| Compound | Space group | System | Method | Remark | Result |
|---|---|---|---|---|---|
| gas-phase dissociative electron attachment e⁻ + TiCl3(OMe) → TiCl3 + OCH3⁻ | - | - | r2SCAN-D4//ωB97X-D3(BJ) | not checked against measurements | thermochemical threshold energy at 0 K 2.77 eV |
| methylated amorphous SiO2 (a model of SiOCH), with 2.8 Si-CH3 and 1.4 OH per nm² | - | reaction O-H* + MoCl5 → O-MoCl4* + HCl at a full inhibitor layer of (dimethylamino)trimethylsilane (bound by SiMe3(NMe2) + H* → SiC3H9* + C2H7N; 0.7 per nm²), 1.45 nm² cell | rev-vdW-DF2//r2SCAN+rVV10 | not checked against measurements; one patch of a glass that a learned potential made; the slab may have a lower form | transition-state energy (relative to the separated reactants) 1.62 eV; activation barrier (from the adsorbed state) 2.09 eV; shift of the transition-state energy by the inhibitor (inhibited less uninhibited surface, each at its best site) 1.68 eV; reaction energy (from the separated reactants to the adsorbed products) 0.76 eV; reaction energy (from the separated reactants to the separated products) 0.98 eV |
| zinc-blende InP | - | B(In), charge 0, atom: P with 1 B at 2.08 Å and 3 In at 2.62 Å, 2.1 Å from the defect | PBEsol ΔSCF on r2SCAN geometries | such values missed their lab check, which had only other elements; one k-point can split like atoms by about 0.3 eV | core-level P 2p binding-energy shift (relative to the perfect crystal) 0.33 eV |
| Os | P6_3/mmc, no. 194 | freestanding 0.41 nm thick membrane with (11-20) surface orientation, made, 3 monolayers | RPBE on rescaled r2SCAN geometries | functionals differ widely on its moments | density of states at the Fermi level 1.41 states/(eV atom) |
| rutile TiO2 supercell (16 formula units) with 1 N and 1 F substituting for O atoms | - | lowest arrangement found, stress-free, space group Fmm2, the ideal rutile cell's axes a ≤ b | PBEsol | not checked against measurements; functionals disagree on how polar it is; the cell is polar, so this may be a frozen ferroelectric's response; undoped rutile TiO2 comes out much too soft; includes local shifts around the defects | ionic polarization from formal charges 9.5 μC/cm² |
| Ru(dmbd) adsorbed on Ru/Si-terminated CsCl-type RuSi(110) | - | dmbd: 2,3-dimethylbutadiene | r2SCAN+rVV10//rev-vdW-DF2 | the same calculation in rev-vdW-DF2 missed its lab check | formation energy (against Ru(s), CH4(g) and H2(g)) 5.48 eV |
| OH-terminated 4H-SiC(0001) (one OH per surface Si atom) | - | reaction O-H* + MoO2Cl2 → O-MoOCl2(OH)*, 0.98 nm² surface unit cell, gas-phase pressure of 10 Pa | transition-state theory on HSE06-D3(BJ)//r2SCAN+rVV10 | r2SCAN+rVV10 missed its lab check on sticking probabilities; a higher saddle may lie on the way; a lower path may exist; an unconfirmed saddle; on the hexagonally stacked one of this polytype's two terraces; with estimated vibrations | log10 of the rate constant of the reaction from the adsorbed state in s⁻¹ (250 °C) -4.6 |
| clean tungsten (110) surface | - | (cyclopentadienyl)tris(dimethylamido)hafnium adsorbed on a full inhibitor layer of ethanethiol (bound by EtSH → C2H5S* + ½ H2; 6.1 per nm²), 1.48 nm² supercell | optB88-vdW//r2SCAN+rVV10 | not checked against measurements | molecular adsorption energy (negative if bound) -0.58 eV |
| EtI adsorbed on TiN(111), with a full layer of NH in the places of the next N | - | coverage 1.08 per nm², intact | r2SCAN+rVV10 | an idealized termination | shortest nonbonded distance from adsorbate I to surface H 3.02 Å; largest change in I-C bond length on adsorption 0.008 Å; largest change in C-H bond length on adsorption 0.002 Å; largest change in C-C bond length on adsorption 0.000 Å |
| reaction Ir(C2H4)2Cp(g) + 25/2 O3(g) → Ir(s) + 2 C2H4(g) + 5 CO2(g) + 25/2 O2(g) + 5/2 H2O(g) | - | - | CCSD(T) with measured sublimation enthalpies | - | reaction enthalpy at 298 K -46.49 eV |
| Ru(0001) fully covered with fcc-site H | - | surface Ru atom (bonded to 3 H and 9 Ru, and to O of the adsorbate; 0.1 Å above the adsorbate-free surface's top heavy atom; one of 2 alike) beside intact adsorbed RuO4, coverage = 0.99/nm2 | PBEsol ΔSCF on r2SCAN+rVV10 geometries | its lab check passed, but had no case like this; at best metastable, as a reacted form is lower | core-level Ru 3d5/2 binding energy (from the Fermi level, calibrated to one measured line) 279.97 eV; core-level Ru 3d5/2 binding-energy shift (relative to the substrate's own line) -0.03 eV |
| Sc-doped wurtzite GaN with Sc on 4.17% of cation sites | - | stress-free, Ga46Sc2N48 SQS supercell, one configuration | HSE06 | not checked against measurements | static permittivity perpendicular to c (at fixed strain) 9.41; static permittivity along c (at fixed strain) 10.52 |
| GaN | P6_3mc, no. 186 | wurtzite-type, stretched along [2-1-13] with transverse and shear stresses relaxed to zero | RPBE | the same calculation in r2SCAN missed its lab check | ideal tensile strength (first peak of the true stress) 29.5 GPa |
| the gas-phase dissociative ionization e⁻ + NbFCl4 → NbFCl3⁺ + Cl + 2 e⁻ | - | - | ωB97M-V//ωB97X-D3(BJ) | not checked against measurements | thermochemical threshold energy at 0 K 10.94 eV |
| gas-phase dissociative electron attachment e⁻ + CuCl(SMe2) → Cu(SMe2)⁻ (as loosely held pieces) + Cl | - | - | ωB97M-V//ωB97X-D3(BJ) | not checked against measurements; a ground state's spin is unsure | thermochemical threshold energy at 0 K 4.15 eV |
| polar orthorhombic (Pca21) HfO2 with Sc on 6.25% of the cation sites and compensating vacancies on 1.56% of the O sites | - | (001) film, equibiaxial strain -3%, one SQS realization, cell contents Hf30Sc2O63 | r2SCAN+rVV10 | not checked against measurements | lattice constant a 5.067 Å; lattice constant b 4.868 Å; lattice constant c 5.159 Å |
| amorphous indium gallium zinc oxide with an atomic ratio of In:Ga:Zn = 2:1:1 | - | In atom (with a share of the trapped electrons; neighbours O at 2.21, 2.23, 2.28 and 2.49 Å; nearest metal Zn at 2.86 Å; 4.08 Å from the defect) at interstitial H (charge -1; as a hydroxyl; nearest metals Ga at 2.3 Å, Ga at 2.4 Å, Zn at 2.6 Å, Zn at 2.6 Å and Zn at 2.6 Å) | HSE06 on r2SCAN geometries | such values missed their lab check, which had only other elements; a learned potential made the glass; it may ionize in a larger cell; metals trap two of the electrons, and in HSE06 such forms are almost never as stable as charge +1; the sign means little, as η is near 1 | quadrupole coupling C_Q of ¹¹⁵In -182 MHz; field-gradient asymmetry η 0.83 |
| CH3C(C)CH2(ads) on Al3Ti(110) with Al termination | - | - | rev-vdW-DF2 | - | net Bader charge on the adsorbate -2.14 e; work function change on adsorption (one adsorbate per 1.4 nm²) -0.27 eV; highest harmonic wavenumber of the adsorbate 3019 cm-1 |
| monoclinic HfO2 | P2_1/c, no. 14 | Hg(Hf), minimum-energy configuration at every charge state | HSE06 | the supercell may bias an open shell's anisotropy; not checked against measurements | transition level above the valence band top at a hydrostatic volume change of -1.5% (0/-1) 1.356 eV; transition level above the valence band top at -2% biaxial strain in the (001) plane (0/-1) 1.335 eV; transition level above the valence band top at -1% strain under uniaxial stress along [100] (0/-1) 1.378 eV; transition level above the valence band top at +1% strain under uniaxial stress along [100] (0/-1) 1.376 eV |
| amorphous Ta2O5 with 4.7 OH per 100 Å² of surface | - | full inhibitor layer of butanethiol (bound by BuSH + OH* → C4H9S* + H2O), 1.27 nm² surface unit cell, packing density 3.1 molecules/nm² | r2SCAN+rVV10 | this method missed its lab check on layers' densities and losses; one patch of a glass that a learned potential made; the full layer is unfavourable at 200 °C and 100 Pa; the slab has a lower form | mean reaction energy per molecule -0.02 eV; reaction energy of putting back the most weakly held molecule -0.07 eV |
| Au_2 cluster supported on a WSe2 monolayer | - | most favorable adsorption geometry found, cluster unreacted with the surface | HSE06+D3(BJ)//r2SCAN+rVV10 | the same calculation in r2SCAN+rVV10 missed its lab check | binding energy per atom against isolated adatoms (positive if bound) 0.88 eV; energy to detach one atom as an isolated adatom 1.77 eV; binding energy per atom against free atoms (positive if bound) 1.83 eV |
| junction of two (111)-oriented face-centered cubic copper crystals separated by 4 atomic planes of (110)-oriented body-centered cubic tantalum | - | stacking sequence from the bottom, 14:10:14 surface-cell match, coherency strain at most 2.1%, relative azimuthal rotation of close-packed rows between neighbours 9° then 9°, twin relationship between the leads | r2SCAN | this method missed its lab check; an idealized interface | work of adhesion (between the Ta and the upper Cu) 3.49 J/m² |
| clean C54 TiSi2(001) surface | - | surface Ti atom (bonded to 6 Si, and to N of the adsorbate; 0.1 Å below the adsorbate-free surface's top heavy atom) beside adsorbed atomic N, coverage = 0.64/nm2 | r2SCAN ΔSCF on r2SCAN+rVV10 geometries | its lab check passed, but had no case like this; the thin slab distorts; the surface is metastable, as it has a lower form | core-level Ti 2p3/2 binding-energy shift (relative to the substrate's own line) 0.53 eV; initial-state part of the Ti 2p3/2 shift (relative to the substrate's own line) 0.84 eV; final-state (screening) part of the Ti 2p3/2 shift (relative to the substrate's own line) -0.31 eV |
| underdense amorphous InGaZnO4 of density 4.75 g/cm³ | - | O atom (neighbours Ga at 1.83 Å (which has 4 O), Zn at 1.86 Å (3 O), Ga at 1.92 Å (3 O); 2.27 Å from the defect) at an O vacancy (charge 0; the missing O was bonded to 1 In, 1 Ga and 1 Zn; nearest metals Ga at 1.5 Å, In at 1.9 Å, Zn at 2.2 Å, Ga at 3.3 Å and Ga at 3.4 Å), broadening of 1 eV, energy axis shifted so the ZnO peak matches experiment | r2SCAN with half a core hole | such values missed their lab check; a learned potential made the glass | onset of the O K-edge absorption (where the cross-section reaches 0.25 Mb) 532.12 eV; centroid of the O K-edge absorption (over 528 to 548 eV) 538.96 eV; peak energy of the O K-edge absorption (1st of 2 peaks) 534.8 eV; peak energy of the O K-edge absorption (2nd of 2 peaks) 538.4 eV |